* Tl3TeCl7 (Cm): r2SCAN+rVV10 exfoliation energy 17.9 meV/Å², exfoliation energy 82 meV/atom, exfoliation energy without relaxing the layer 31.7 meV/Å², exfoliation energy from a better stacking 18.1 meV/Å²
* AuInTe2 (P-1): r2SCAN+rVV10 exfoliation energy 21.0 meV/Å², exfoliation energy 81 meV/atom, layer ionisation energy 5.08 eV
* PbSe6Br2 (C2/m): r2SCAN+rVV10 exfoliation energy 18.2 meV/Å², exfoliation energy 82 meV/atom, layer ionisation energy 5.87 eV
* BaSrPdCu (R3m): r2SCAN+rVV10 exfoliation energy 40.7 meV/Å², exfoliation energy 172 meV/atom, layer states at Fermi level 1.02 per eV per atom, layer step in vacuum level 0.08 eV, layer thickness between outermost nuclei 3.91 Å
* TaSeS (P3m1): r2SCAN+rVV10 exfoliation energy 23.8 meV/Å², exfoliation energy 81 meV/atom, layer states at Fermi level 0.51 per eV per atom, layer step in vacuum level 0.35 eV, layer thickness between outermost nuclei 3.15 Å
* PdTeBrCl (P-1): r2SCAN+rVV10 exfoliation energy 18.6 meV/Å², exfoliation energy 63 meV/atom, layer ionisation energy 6.87 eV
* C8H8BiCl3N4 (P-1): r2SCAN+rVV10 exfoliation energy 20.9 meV/Å², exfoliation energy 30 meV/atom, layer ionisation energy 6.47 eV
* BiTeSe (C2/m): r2SCAN+rVV10 exfoliation energy 35.4 meV/Å², exfoliation energy 195 meV/atom, layer ionisation energy 4.62 eV